Calculated properties

aluminum niobate(010) (space group C2/c), 10.1 Å thick film
functional: PBEsol+DMFT
largest paramagnetic-state d-shell local moment at long times: 0.018 μB
largest instantaneous d-shell magnetic moment: 1.379 μB

Mn₅Si (space group P-62m)
functional: PBEsol
lowest ω_opt(Γ) (< 0 if imaginary): 160.7 cm-1

Pd₃Au₄Bi (space group I4/mmm), Pd-site Ag (next to 8 Au and 4 Pd), 1 of 15 replaced
functional: HSE06
DOS within ~0.4 eV of E_F: 0.304 states/eV per atom

Sc₄AsSe₄ (space group I4/m)
functional: BEEF-vdW
DOS within ~0.4 eV of E_F: 0.372 states/eV per atom

Hf₃Fe₂Ni (space group P4/mmm)
functional: LDA
DOS within ~0.4 eV of E_F: 0.832 states/eV per atom

Pt₅S₅Se₄Te (space group P3m1)
functional: HSE06+D3(BJ)
DOS within ~0.4 eV of E_F: 0.171 states/eV per atom

PbSn₄Te₅ (space group I4/m)
functional: MS0
remark: doubtful: it includes the strain energy of another functional's geometry
ΔH_f: -0.27 eV per atom

BaSr2Ti3O9 (space group P-3m1), neutral O vacancy (site 1 of 2), 30-atom cell
functional: HSE03
remark: doubtful: the moment doesn't fit the electron count, so bands are partly filled on this k-mesh
calculated widest gap in the density of states around E_F: 2.098 eV
calculated energy separation between the highest filled and lowest empty states: 0.000 eV
net magnetic moment of the simulation cell (spin only): 1.549 μB
largest local spin magnetic moment μ_spin: 0.189 μB

Cs2TaBr2Cl2I2 (space group Fmmm)
functional: r2SCAN-L
remark: doubtful: a missing or small moment may come from starting with too little spin, or none
DOS within ~0.4 eV of E_F: 0.749 states/eV per atom

Be₆Hg₂Mg₃ZnTe₁₂ (space group Cm)
functional: MACE-MPA-0 (machine-learned potential)
mean atomic volume: 28.4 Å^3/atom

Ti₂MnPt₂PdAl₂ (space group P-4m2), neutral missing Pt atom (next to 4 Al, 4 Pd and 4 Ti), 32 atoms/cell
functional: r2SCAN
DOS within ~0.4 eV of E_F: 0.426 states/eV per atom

GaAl₇Sb₈ (space group Cm), neutral Ga antisite on the Sb site (site 3 of 8), 32 atoms/cell
functional: HSE06
calculated widest gap in the density of states around E_F: 1.192 eV
calculated energy separation between the highest filled and lowest empty states: 0.000 eV